First-principles data

Task: estimate the DFT-r2SCAN result for Ca2PdPt4Sn3 [P-4m2].
Answer: D(E_F) with spin-orbit interaction 0.37 per eV per atom

Task: estimate the DFT-r2SCAN result for BiCrS2 [P2/c].
Answer: calculated band-gap energy 0.00 eV

Q: What does DFT-r2SCAN give for Hf2MoPt [#225]?
A: The unscreened free-carrier plasma energy ħω_p is 3.36 eV, the lowest-energy plasmon is 14.33 eV, the plasmonic quality factor −ε_1/ε_2 at 633 nm is 0.06, the solar absorptance α_s (opaque) is 41 %, the VLT (10 nm film) is 22 % and the interband ε_2 averaged over 800–2500 nm is 46.

Q: What does DFT-r2SCAN give for Zr2O [#58]?
A: The bulk modulus B_0 is 165 GPa.

Task: estimate the DFT-r2SCAN result for Na2Hg2IrO6 [#12].
Answer: magnetic moment per atom 0.00 μ_B/atom

Q: What does DFT-r2SCAN give for the 193Ir Mössbauer spectrum of Y2IrSn4 [#38]?
A: The isomer shift (IS) at the Ir site relative to Ir metal is -0.38 mm/s.

Task: estimate the DFT-r2SCAN result for Pd4Cu3Al2 [#164].
Answer: Pd 4d partial density of states at the Fermi level per eV per Pd atom 0.11, Cu 3d partial density of states at the Fermi level per eV per Cu atom 0.077 and Al 3p partial density of states at the Fermi level per eV per Al atom 0.27

Q: What does DFT-r2SCAN give for Pt5Ge [#12]?
A: The atomic volume is 15.4 A^3/atom.

Q: What does DFT-r2SCAN give for TiNi9Zn2 [#123]?
A: The magnetic moment per atom is 0.24 μ_B/atom.

Task: estimate the DFT-r2SCAN result for Rb3Sr2PuO6 [#12].
Answer: atomic volume 18.6 A^3/atom

Task: estimate the DFT-r2SCAN result for Cs2TlTaO4 [#44].
Answer: electron mass parallel to the a-axis 0.60 m₀, electron effective mass m_e* along the b direction 1.1 m₀ and m_e* along c 3.0 m₀

Q: What does DFT-r2SCAN give for V2CoRh3 [Cmmm]?
A: The electric field gradient V_zz at V is -0.43 ×10²¹ V/m², the asymmetry parameter η of the V EFG tensor is 0.86, the modulus of the vanadium nuclear quadrupole coupling e²Qq/h is 0.537 MHz, the highest V NQR frequency is 0.106 MHz, the electric field gradient V_zz at Co is 2.86 ×10²¹ V/m² and the asymmetry parameter η of the Co EFG tensor is 0.50.

Q: What does DFT-r2SCAN give for Rb2Ni3Se4 [#70]?
A: The average net Bader charge per Rb atom is 0.81 e, the average net Bader charge per Ni atom is 0.33 e and the average net Bader charge per Se atom is -0.65 e.

Q: What does r2SCAN+rVV10 give for ordered Cs0.8Rb0.2Br [#139]?
A: The atomic volume is 45.8 A^3/atom.

Task: estimate the r2SCAN+rVV10 result for PaHSeBr [R3m].
Answer: G-modulus 21.2 GPa, modulus of elasticity 53.2 GPa, Poisson's ratio 0.26, density 7.15 g/cc, inverse volume compressibility 29.1 GPa and universal elastic anisotropy index 4.0

Task: estimate the DFT-r2SCAN result for Ca2In5Sn5 [#2].
Answer: R at λ = 450 nm 74 %, R at λ = 550 nm 76 %, R at λ = 633 nm 76 % and R at λ = 650 nm 76 %